Task: estimate the r2SCAN+rVV10 result for SrPbS₂ [No. 123].
Answer: formation energy -1.59 eV/atom